DFT results

monoclinic InGaB₃N₅ [Cm] by MACE-MPA-0 (machine-learned potential) → heat of formation -0.43 eV atom⁻¹
cubic Rb₂NaIrO₆ [Fm-3m] by HSE → volume 15.4 Å³/atom
Cs2NaYCl6 [Fm-3m] by HSE12 → calculated direct band gap 7.039 eV
orthorhombic Hf₂TiCN₂ [Imm2] by GGA-PBEsol → speed of sound (longitudinal, polycrystalline) 6.801 km/s, isotropic aggregate VS 4.076 km/s, Debye temperature (elastic) 603.0 K